{"compound": "GaInMn₄O₇", "space_group": "P6₃/mmc, #194", "method": "PBE+U", "enthalpy of formation [eV/atom]": -2.02}
{"compound": "Sc5In2N7", "space_group": "R-3m", "system": "+2.25% biaxial strain in the (0001) plane", "method": "DFT-PBE", "perpendicular strain ε⊥ along the (0001) normal [%]": -1.070}